First-principles data

harmonic transition-state theory on rev-vdW-DF2 gives PF₂O* → PF₂* + O* on Rh(111) (remark: this method missed its lab check on barriers) a log10 of the forward rate constant in s⁻¹ (200 °C) of -2.0, a log10 of the forward rate constant in s⁻¹ (300 °C) of 0.6, a log10 of the forward rate constant in s⁻¹ (400 °C) of 2.4 and a log10 of the backward rate constant in s⁻¹ (300 °C, per site at unit coverages) of 2.6.
transition-state theory on HSE06-D3(BJ)//r2SCAN+rVV10 gives aniline adsorbed on Si-CH₃-terminated amorphous SiO₂ (4.1 groups per nm²) (1.45 nm² periodic slab model) (remark: not checked against measurements; one patch of a glass that a learned potential made; the slab may have a lower form) a Arrhenius activation energy of molecular desorption (250 °C) of 0.81 eV, a log10 of the rate constant of molecular desorption in s⁻¹ (150 °C) of 7.2, a log10 of the rate constant of molecular desorption in s⁻¹ (250 °C) of 9.1, a log10 of the rate constant of molecular desorption in s⁻¹ (350 °C) of 10.3 and a log10 of the rate constant of molecular desorption in s⁻¹ (450 °C) of 11.2.
ωB97X-D3(BJ) gives the precomplex for the vapor-phase addition of MoOF₄ to cyclic OSiH₂OSiH₂OSiH₂ forming MoO(OSiH₂OSiH₂OSiH₂F)F₃ (singlet; second reactant: a molecular model of a siloxane ring of three Si; surface modeled: silica) a Si-F distance (bond that the reaction forms) of 2.79 Å and a Si-F Mayer bond order (bond that the reaction forms) of 0.03.
PBE0-D3(BJ)//ωB97X-D3(BJ) gives gaseous RhCl(OH)⁻ (triplet, anion of: chloro(hydroxo)rhodium) (remark: the singlet is spin-contaminated, so the true gap is probably about twice this) an electronic energy of the singlet relative to the triplet of 0.32 eV.
DFT-LDA gives wurtzite Al0.75Sc0.25N with Hf on 6.25% of the cation sites and compensating vacancies on 2.08% of the cation sites (stress-free, one quasi-random Al32Sc12Hf3N48 cell, uniform polarization reversal through the layered hexagonal structure) (remark: the same calculation in r2SCAN+rVV10 missed its lab check; real films switch at far lower fields) an intrinsic coercive field from the path's steepest slope (forward) of 8.7 MV/cm and an intrinsic coercive field from the path's steepest slope (backward) of 8.0 MV/cm.
r2SCAN+rVV10 gives monoclinic (P21/c) ZrO2 with Ca on 3.12% of the cation sites and compensating vacancies on 1.56% of the O sites (clamped to the polar phase's (111) plane at +2% biaxial strain, in its own lowest orientation, one quasi-random Zr31CaO63 cell) a density of 5.895 g/cm³ and an effective polar phonon frequency of 337 cm-1.
GGA-PBEsol gives the step along [0001] on the (10-10) surface of Ru (P63/mmc) (unreconstructed, terrace ending in a close pair of planes, one layer high, from the vicinal (2-1-10) surface with terraces 4.0 Å wide, second lowest-energy edge termination in PBEsol, whose least coordinated atom is Ru with 5 neighbours, for the Ru atom with 11 neighbours within 3.15 Å) an outward displacement from the bulk site (normal to the vicinal surface) of 0.06 Å, a mean change in its bond lengths from the bulk of 0.1 % and a centre of its occupied d states (relative to the Fermi level) of -3.18 eV.
DFT-LDA predicts that perovskite BaTiO3 with 7 Ca for Ba in 8 formula units (one quasi-random cell, stress-free, space group Pm, pseudocubic axes a ≤ b ≤ c, single domain at 0 K and fixed strain) (remark: the same calculation in r2SCAN+rVV10 missed its lab check; the cell is polar, so this may be a frozen ferroelectric's response) has a lowest principal static permittivity of 40.9, a middle principal static permittivity of 81.7 and a highest principal static permittivity of 167.